DFT results

HSE06 on r²SCAN geometries predicts that a Zn atom (bonded to 4 O; 3.60 Å from the defect) at an O vacancy (charge 0; the missing O was bonded to 1 Ga and 3 Zn; nearest metals Zn at 1.5 Å, Zn at 1.6 Å, Zn at 1.6 Å, Ga at 2.6 Å and Zn at 3.2 Å) in non-crystalline Ga-Zn oxide of metal composition Ga:Zn = 1:5 (remark: such values missed their lab check; a learned potential made the glass) has a quadrupole coupling C_Q of ⁶⁷Zn of -16.1 MHz. DFT-r2SCAN predicts that a Zn atom (neighbours O at 1.87, 1.95 and 2.16 Å; H at 1.60 Å; nearest metal Zn at 2.61 Å; 1.6 Å from the defect) at an O vacancy holding two H (charge 0; as two H on metals; the missing O was bonded to 1 In and 2 Zn; nearest metals Zn at 2.0 Å, In at 2.1 Å, Zn at 2.3 Å, In at 3.4 Å and In at 3.4 Å) in non-crystalline In-Zn oxide of metal composition In:Zn = 2:1 (remark: such values missed their lab check; a learned potential made the glass) has a quadrupole coupling C_Q of ⁶⁷Zn of -31.1 MHz and a field-gradient asymmetry η of 0.59. LAK on r²SCAN geometries predicts that a Zn atom (bonded to 4 O; 2.81 Å from the defect) at interstitial H (charge -1; as H on metal; nearest metals Zn at 1.6 Å, Zn at 1.7 Å, In at 2.8 Å, Zn at 2.8 Å and Zn at 3.3 Å) in non-crystalline In-Zn oxide of metal composition In:Zn = 1:2 (remark: such values missed their lab check; a learned potential made the glass; usually not the lowest form at this charge) has a quadrupole coupling C_Q of ⁶⁷Zn of -20.1 MHz. DFT-r2SCAN predicts that a Zn atom (bonded to 4 O; 2.34 Å from the defect) at interstitial H (charge -1; as a hydroxyl; nearest metals In at 2.3 Å, Zn at 2.3 Å, Zn at 2.6 Å, In at 2.7 Å and In at 2.8 Å) in amorphous In-Ga-Zn oxide (In:Ga:Zn = 3:1:1) (remark: such values missed their lab check; a learned potential made the glass; it may ionize in a larger cell; metals trap two of the electrons, and in HSE06 such forms are almost never as stable as charge +1) has a quadrupole coupling C_Q of ⁶⁷Zn of -14.9 MHz and a field-gradient asymmetry η of 0.72.